Calculated properties

| crystal | symmetry | case | theory | remark | result |
|---|---|---|---|---|---|
| (3-1-21) PbGe$_{51}$ surface | R3 | - | r²SCAN | may be polar | surface energy γ 1.1 J/m² |
| Hf$_4$TeSe$_7$ | P3m1 | - | r2SCAN+rVV10 | - | G-modulus 23 GPa; E-modulus 57 GPa |
| (001) BaBi$_2$S$_4$ surface | Pnma | - | r²SCAN | - | surface energy γ 0.5 J/m² |
| ThPt$_3$Be$_2$ | P6/mmm | neutral vacant Pt site | r²SCAN | - | ΔM$_{tot}$ per vacancy -0.29 Bohr magnetons |